r2SCAN+rVV10 gives Ag in an interstitial position in Cd₃₀SnSe₂₁S₁₁ (Cm, No. 8) a volume change on inserting one Ag atom of 26.7 Å³ and a ΔM_tot of the cell on adding one Ag atom of 0.87 Bohr magnetons. r2SCAN+rVV10 gives Ag in an interstitial position in Hg₂SnS₄ (I4̄, No. 82) a volume change on inserting one Ag atom of 31.7 Å³ and a ΔM_tot of the cell on adding one Ag atom of 0.00 Bohr magnetons. r2SCAN+rVV10 predicts that interstitial Ag in Mg2SnSe4 (P4122) (remark: in a cell of 28 atoms) has a volume change on inserting one Ag atom of 11.9 Å³. r2SCAN gives interstitial Ag in In4SnSe2S6 (Cm) a volume change on inserting one Ag atom of 22.8 Å³ and a ΔM_tot of the cell on adding one Ag atom of 0.00 Bohr magnetons. r2SCAN gives Ag in an interstitial position in Mg₂₂SnTe₂₄ (Amm2, No. 38) a volume change on inserting one Ag atom of 22.0 Å³ and a ΔM_tot of the cell on adding one Ag atom of 0.00 Bohr magnetons. r2SCAN+rVV10 gives interstitial Ag in Li8PbCd4Sn3Te16 (P-4m2) a volume change on inserting one Ag atom of 20.4 Å³ and a ΔM_tot of the cell on adding one Ag atom of 0.87 Bohr magnetons. r2SCAN+rVV10 gives Ag in an interstitial position in Mg₂₅SnSe₂₇ (Imm2, No. 44) a volume change on inserting one Ag atom of 9.0 Å³ and a ΔM_tot of the cell on adding one Ag atom of 0.00 Bohr magnetons. r2SCAN+rVV10 predicts that interstitial Ag in HgScInSnS6 (P2/c) has a volume change on inserting one Ag atom of 11.7 Å³ and a ΔM_tot of the cell on adding one Ag atom of 0.00 Bohr magnetons.